Calculated properties

DFT-r2SCAN predicts that Sr₂Pd₄ZnAs₃ (P4̄m2, tetragonal) has an unscreened free-carrier plasma energy ħω_p of 4.02 eV, a minimum unscreened plasma energy over polarizations of 3.06 eV, a lowest volume plasmon energy Ep of 13.11 eV, a plasmonic quality factor −ε1/ε2 at 633 nm of 0.51, an absorptance averaged over the solar spectrum in the opaque limit of 43 % and a visible light transmission (VLT) through a 10 nm film of 45 %. r2SCAN+rVV10 gives RbLiCeCl₆ (P3̄1c, trigonal) a hole effective mass mh* in the (001) plane of 21 m_e and a c-axis hole effective mass of 25 m_e. r2SCAN+rVV10 predicts that C24H12Br2F8N6O2 (P-1) has a number of electrons in occupied 2p states per C atom of 2.6, a barycentre of the filled part of the C 2p band referenced to the valence band edge Ev of -5.62 eV, a number of electrons in occupied 1s states per H atom of 0.6, a barycentre of the filled part of the H 1s band referenced to the valence band edge Ev of -6.27 eV, a number of electrons in occupied 2p states per O atom of 4.5 and a barycentre of the filled part of the O 2p band referenced to the valence band edge Ev of -4.26 eV. DFT-r2SCAN predicts that UReC₂ (Pnma, orthorhombic) has a magnetic polarization J of 0.27 T and a spin polarization at EF of 70 %. DFT-HSE06 gives Pb₇TeO₁₃ (R3m, rhombohedral) a calculated smallest direct band-gap energy Eg,dir of 2.40 eV, a calculated band gap in the presence of spin-orbit coupling of 2.09 eV and a calculated spin-orbit-corrected direct band-gap energy of 2.35 eV. r2SCAN+rVV10 gives Gd₃Au₃Bi₄ (I4̄3d, cubic) a main component Vzz of the EFG tensor at Gd of 4.62 ×10²¹ V/m², a ηQ(Gd) of 0.01, a modulus of the gadolinium nuclear quadrupole coupling e²Qq/h of 142 MHz, a frequency of the uppermost Gd NQR line of 70.9 MHz, a main component Vzz of the EFG tensor at Bi of -43.2 ×10²¹ V/m² and a ηQ(Bi) of 0.01. DFT-r2SCAN predicts that Mn₅Ru₃ (Cmmm, orthorhombic) has a density of electronic states at εF of 0.61 per eV per atom. r2SCAN+U gives CuNiO₂ (C2/m, monoclinic) an electron DOS mass mde of 8.9 m_e, an effective DOS Nc (T = 300 K) of 6.6e+20 cm^-3, an energy of the next same-spin conduction band above the lowest conduction band of 1.64 eV, a hole effective mass mh* of 1.7 m_e, a mdh* of 1.9 m_e and a VB effective density of states at 300 K of 6.8e+19 cm^-3.